DFT results

Compound & Space group & System & Method & Average electron effective mass [m_e] \\
\hline
trigonal CdZnSn₂Te₄ & P3m1 & superlattice, 1/1 stacking & optPBE-vdW & 0.33 \\
chalcopyrite MgGeAs₂ & - & - & GLLB-SC & 0.11 \\